{"formula": "α-cristobalite SiO2(101) surface with 4.9 single silanol groups per nm²", "case": "band of the O-H stretch of weakly hydrogen-bonded OH bonded to Si (the higher in wavenumber of 2 such; 2 modes per cell) at the reacting site after the step O-H* + HfCp2Me2 → O-Hf(C5H5)2Me* + CH4, cell area 1.6 nm²", "xc": "rev-vdW-DF2", "remark": "such values missed their lab check in r2SCAN+rVV10; the product may have lower forms", "harmonic wavenumber (intensity-weighted mean) [cm-1]": 3577}
{"formula": "wurtzite gallium nitride", "case": "Be-for-Ga substitution neighboring a Be-for-Ga substitution, charge -1, Cs symmetry, local vibrational mode: the highest of 9", "xc": "HSE06 at r²SCAN's lattice", "remark": "may lie within the host's longitudinal optical band", "harmonic wavenumber [cm-1]": 793}
{"formula": "Si(001)-(2×1) surface terminated with hydrogen except at the reaction site", "case": "band of the bend of CH bonded to C and Si (the higher in wavenumber of 2 such; one mode per cell) at the reacting site after the step C2H2(g) → C2H2* (at the two atoms of one dimer (bare Si and bare Si)), cell area 2.4 nm²", "xc": "rev-vdW-DF2", "remark": "the product may have lower forms", "harmonic wavenumber [cm-1]": 1210}
{"formula": "β-Si3N4(0001) surface terminated with 6.0 NH2 and 6.0 NH per nm²", "case": "band of the bend of NH bonded to two Si (2 modes per cell) at the reacting site before the step N-H* + B2H6 → N-B2H5* + H2, cell area 1.5 nm²", "xc": "rev-vdW-DF2", "remark": "such values missed their lab check in r2SCAN+rVV10", "harmonic wavenumber (intensity-weighted mean) [cm-1]": 1185}
{"formula": "bare ruthenium (0001) substrate", "case": "band of the rock of CH3 bonded to N (the 2nd highest in wavenumber of 3 such; one mode per cell) at the reacting site after the step SiMe3* → SiMe2* + Me* (earlier: SiMe3(NMe2) dissociates at its bond to NMe2), cell area 1.0 nm²", "xc": "DFT (PBEsol)", "remark": "such values missed their lab check in r2SCAN+rVV10; the product may have lower forms", "harmonic wavenumber [cm-1]": 1062}
{"formula": "hydroxylated (-111) surface of monoclinic HfO2 with 2.3 terminal OH/nm² and 2.3 bridging OH/nm²", "case": "band of the O-H stretch of hydrogen-bonded OH bonded to two Hf (one mode per cell) at the reacting site after the step O-H* + HfCp2Cl2 → O-Hf(C5H5)2Cl* + HCl, cell area 1.3 nm²", "xc": "rev-vdW-DF2", "remark": "such values missed their lab check in r2SCAN+rVV10; the product may have lower forms", "harmonic wavenumber [cm-1]": 3261}
{"formula": "amorphous InGaZnO4 with 6.9 OH per nm²", "case": "band of the Ga-O stretch of O bonded to Ga and Si (one mode per cell) at the reacting site after the step O-SiH3* + H2O → O-SiH2(OH)* + H2 (earlier: SiH3(NiPr2) binds at O-H and loses NiPr2 as HNiPr2), 1.2 nm² cell", "xc": "r²SCAN+rVV10", "remark": "such values missed their lab check in r2SCAN+rVV10; one small patch, and a learned potential made the glass; the product may have lower forms", "harmonic wavenumber [cm-1]": 532, "harmonic wavenumber with D in place of H [cm-1]": 481}
{"formula": "zinc-blende indium phosphide", "case": "P on the In site neighboring a Mg-for-In substitution, charge -1, C1 symmetry, local vibrational mode: the 14th highest of 14 found about its light atoms, in a phonon gap", "xc": "DFT (r2SCAN)", "remark": "its lab check passed, but had no case like this; further local modes may be missing", "harmonic wavenumber [cm-1]": 200, "harmonic wavenumber (²⁶Mg in place of ²⁴Mg at the defect's Mg) [cm-1]": 198}
{"formula": "clean germanium (100) surface with p(2×2) dimer buckling", "case": "band of the N-C stretch of CH3 bonded to N (mixed with the rock of CH3 bonded to N; N-C stretch of CH2 bonded to C and N; the 2nd highest in wavenumber of 3 such; one mode per cell) at the reacting site after the step Hf(NEtMe)4 → Hf(NEtMe)3* + NEtMe*, cell area 1.3 nm²", "xc": "rev-vdW-DF2", "remark": "the product may have lower forms", "harmonic wavenumber [cm-1]": 1101}
{"formula": "OH-terminated α-Al2O3(1-102) with 4.1 terminal OH nm⁻² and 4.1 bridging OH nm⁻²", "case": "band of the bend of OH bonded to three Al (the 4th highest in wavenumber of 4 such; 2 modes per cell) at the reacting site after the step O-H* + SiMe3(NMe2) → O-SiMe3* + HNMe2, cell area 1.2 nm²", "xc": "rev-vdW-DF2", "remark": "such values missed their lab check in r2SCAN+rVV10; the product may have lower forms", "harmonic wavenumber (intensity-weighted mean) [cm-1]": 1076}
{"formula": "4H-silicon carbide", "case": "Si on the C site neighboring Si on the C site, 4H polytype, charge +2, Cs symmetry, local vibrational mode: the highest of 3, in a phonon gap", "xc": "HSE06 at r²SCAN's lattice", "remark": "its lab check passed, but had no case like this", "harmonic wavenumber [cm-1]": 667}
{"formula": "bare Mo(110)", "case": "band of the C-O stretch of O bonded to C and two Mo (the highest in wavenumber of 3 such; one mode per cell) at the reacting site after the step Ru(dmbd)(CO)3 → Ru(dmbd)(CO)2* + CO* (dmbd = 2,3-dimethylbutadiene), 1.1 nm² cell", "xc": "rev-vdW-DF2", "remark": "such values missed their lab check in r2SCAN+rVV10; the product may have lower forms", "harmonic wavenumber [cm-1]": 1309}